Crystal, Space group, Method, Result
Sc3Rh4Zn, R-3m, r2SCAN meta-GGA, cell volume per atom 16 A^3/atom
monoclinic CsK2SnTe3, #14, r2SCAN+rVV10, compression modulus 16 GPa